Calculated properties

## reaction SiCl2N(CH3)2* → N(CH3)2* + SiCl2* on Si/Ti-terminated C54-TiSi2(131) (axes a < b < c)
RPBE//rev-vdW-DF2 results
activation energy from the adsorbed reactant: 0.98 eV

## reaction Ru(PhEt)(chd)* → Ru(cyclo[C(CHCH3)CHCHCHCHCH])(chd)* + H* on Ru(0001) precovered with 5.0 O per nm², 1.59 nm² cell, PhEt: ethylbenzene, chd: 1,3-cyclohexadiene
RPBE//rev-vdW-DF2 results
remark: the reactant is unbound in this method, so this means little
activation energy from the adsorbed reactant: 0.59 eV

## the reaction CHC(C)NH2* → CC(C)NH2* + H* on Co(0001)
r²SCAN+rVV10//rev-vdW-DF2 results
remark: the same calculation in rev-vdW-DF2 missed its lab check
activation energy from the adsorbed reactant: 0.88 eV

## Ir(CH₂CHCH₂)(CO)₃(ads) → Ir(CH₂CCH₂)(CO)₃(ads) + H(ads) on the Ir(211) surface
optB88-vdW//rev-vdW-DF2 results
remark: the same calculation in rev-vdW-DF2 missed its lab check; it probably has a faster way to split
activation energy from the adsorbed reactant: 0.05 eV
ETS − E(gas-phase reactant): -3.78 eV

## SiF₃I(a) → SiF₃(a) + I(a) on the Si-terminated (10-12) face of NbSi₂
optB88-vdW//rev-vdW-DF2 results
remark: the same calculation in rev-vdW-DF2 missed its lab check
activation energy from the adsorbed reactant: 0.15 eV
ETS − E(gas-phase reactant): -0.24 eV

## the reaction CNH* → CN* + H* on Si-terminated TiSi(210) (axes b < c < a)
r²SCAN+rVV10//rev-vdW-DF2 results
remark: the same calculation in rev-vdW-DF2 missed its lab check
activation energy from the adsorbed reactant: 1.07 eV

## breakdown of CH₃CH(CH₂)NC(CH₃)NCH(CH₃)CH₃ already adsorbed on Al/Ni-terminated NiAl(110) into CH₃CH(CH₃)NC(CH₃)N* and CH₃CHCH₂*
optB88-vdW//rev-vdW-DF2 results
remark: the same calculation in rev-vdW-DF2 missed its lab check
activation energy from the adsorbed reactant: 0.71 eV

## CH₂CH* → CH₂* + CH* on Al-terminated RuAl(100)
RPBE//rev-vdW-DF2 results
activation energy from the adsorbed reactant: 2.23 eV

## formation of CH₂* and an adsorbed nitrogen atom from CH₂N* on nitrogen-terminated ε-TaN(10-11)
r²SCAN+rVV10//rev-vdW-DF2 results
remark: the same calculation in rev-vdW-DF2 missed its lab check
activation energy from the adsorbed reactant: 1.69 eV

## cleavage of the Co–CH₃C(O)CHC(CH₂)O bond in Co(CH₃C(O)CHC(CH₂)O)(acac)* to form Co(acac)* and CH₃C(O)CHC(CH₂)O* on Co/Si-terminated CoSi(100), acac: acetylacetonate
rev-vdW-DF2 results
remark: this method missed its lab check; DFT didn't follow the whole path
activation energy from the adsorbed reactant: 0.97 eV

## the reaction Rh(C2H4)2(Cp)* → Rh(C2H4)(Cp)* + C2H4* on Rh(111) precovered with 3.8 NH per nm², 1.57 nm² cell
r²SCAN+rVV10//rev-vdW-DF2 results
remark: the same calculation in rev-vdW-DF2 missed its lab check on clean surfaces' barriers; only an estimate, as no saddle converged; the slab's lower magnetic state isn't used
activation energy from the adsorbed reactant: 1.21 eV
ΔETS relative to the clean surface (gas-phase reference for both): 0.20 eV

## the reaction SiCl3OC(CH3)(CHC(CH3)(O))* → SiCl2OC(CH3)(CHC(CH3)(O))* + Cl* on Ni/Si-terminated NiSi(111)
RPBE//rev-vdW-DF2 results
remark: a lower, chelated state may have been missed; the saddle is mainly another motion than the bond's breaking
activation energy from the adsorbed reactant: 1.05 eV

## the reaction Ta(CH3)3Cl* → Ta(CH3)2Cl* + CH3* on Al-terminated Al3Ta(110)
RPBE//rev-vdW-DF2 results
activation energy from the adsorbed reactant: 0.52 eV

## NHN(ads) → N₂(ads) + H(ads) on the Ni(111) surface
rev-vdW-DF2 results
remark: this method missed its lab check
activation energy from the adsorbed reactant: 0.70 eV

## the reaction COOH* → CO2* + H* on Pt(111)
RPBE//rev-vdW-DF2 results
activation energy from the adsorbed reactant: 0.63 eV

## the reaction Mo(NH)Br2* → Mo(HBr)NBr* on Mo/N-terminated β-Mo2N(001)
rev-vdW-DF2 results
remark: this method missed its lab check
activation energy from the adsorbed reactant: 2.43 eV

## CH₂CC(ads) → CHCC(ads) + H(ads) on the W(110) surface
optB88-vdW//rev-vdW-DF2 results
remark: the same calculation in rev-vdW-DF2 missed its lab check
activation energy from the adsorbed reactant: 0.92 eV

## reaction MoO(Cp)* → Mo(Cp)* + O* on Mo(111)
rev-vdW-DF2 results
remark: this method missed its lab check
activation energy from the adsorbed reactant: 0.65 eV

## breakdown of Ti(NH)Cl₂ already adsorbed on N/Ti-terminated TiN(100) into TiCl₂* and NH*
RPBE//rev-vdW-DF2 results
remark: the barrier may be too low, as DFT didn't follow the whole path
activation energy from the adsorbed reactant: 2.64 eV

## dissociation of adsorbed SiCl₂SiCl₃ into adsorbed SiCl₃ and SiCl₂ on Si-terminated hexagonal MoSi₂(10-11)
r²SCAN+rVV10//rev-vdW-DF2 results
remark: the same calculation in rev-vdW-DF2 missed its lab check
activation energy from the adsorbed reactant: 0.40 eV

## the reaction AlCpCl2* → AlCl2* + (Cp)* on Al-terminated θ-CuAl2(001)
RPBE//rev-vdW-DF2 results
activation energy from the adsorbed reactant: 0.59 eV
ETS − E(gas-phase reactant): -0.20 eV

## the reaction SiHCH3* → CH3* + SiH* on Si-terminated Mo3Si(110)
rev-vdW-DF2 results
remark: this method missed its lab check
activation energy from the adsorbed reactant: 1.13 eV

## Ti(CH₃)(a) → Ti(CH₂)(a) + H(a) on the Al-terminated (110) face of Al₃Ti
optB88-vdW//rev-vdW-DF2 results
remark: the same calculation in rev-vdW-DF2 missed its lab check; the barrier may be too low, as DFT didn't follow the whole path
activation energy from the adsorbed reactant: 0.79 eV

## breakdown of CH₂NH already adsorbed on Al/Rh-terminated RhAl(110) into CH₂* and NH*
optB88-vdW//rev-vdW-DF2 results
remark: the same calculation in rev-vdW-DF2 missed its lab check
activation energy from the adsorbed reactant: 0.96 eV
ETS − E(gas-phase reactant): -0.37 eV

## the reaction SiCl3I* → SiCl2I* + Cl* on Si-terminated IrSi(011) (axes b < a < c)
optB88-vdW//rev-vdW-DF2 results
remark: the same calculation in rev-vdW-DF2 missed its lab check; further bonds break past the saddle
activation energy from the adsorbed reactant: 0.61 eV
ETS − E(gas-phase reactant): -0.09 eV

## reaction Al(iPr-amd)(C2H5)* → Al(iPr-amd)* + C2H5* on Al/Co-terminated CoAl(110), iPr-amd: N,N'-diisopropylacetamidinate
rev-vdW-DF2 results
remark: this method missed its lab check
activation energy from the adsorbed reactant: 0.09 eV

## reaction CH₃N(CH₃)CHC(CH₃)O* → CH₃N(CH)CH₃* + CH₃CO* on Ni-terminated δ-Ni₂Si(100) (axes b < a < c)
RPBE//rev-vdW-DF2 results
activation energy from the adsorbed reactant: 1.03 eV

## dissociation of adsorbed SiClF₃ into adsorbed SiClF₂ and an adsorbed F atom on Si-terminated PtSi(011) (axes b < a < c)
r²SCAN+rVV10//rev-vdW-DF2 results
remark: the same calculation in rev-vdW-DF2 missed its lab check
activation energy from the adsorbed reactant: 0.94 eV
ETS − E(gas-phase reactant): 0.61 eV

## reaction SiH3OC(CH3)(CHC(CH3)(O))* → SiH2OC(CH3)(CHC(CH3)(O))* + H* on Sc/Si-terminated ScSi(010) (axes c < a < b)
RPBE//rev-vdW-DF2 results
remark: the program warned about an electronic state; a lower, chelated state may have been missed; it probably has a faster way to split
activation energy from the adsorbed reactant: 0.50 eV

## CH₂C(CH₂)NCHC* → CH₂C(CH₂)N* + CHC* on Si-terminated NiSi₂(111)
r²SCAN+rVV10//rev-vdW-DF2 results
remark: the same calculation in rev-vdW-DF2 missed its lab check
activation energy from the adsorbed reactant: 1.45 eV